Computed values

compound; space group; functional; remark; hole mass (harmonic mean over directions) [m_e]
Br2HfSe2; C2/m, No. 12; BEEF-vdW; -; 2.507
AgCs5O2Te; P4/mmm, No. 123; PBEsol+U; doubtful; 1.567
BaTeBr; Immm; r2SCAN; doubtful; 1.050
Br6Fr2KY; Fm-3m, No. 225; PBEsol; doubtful; 1.705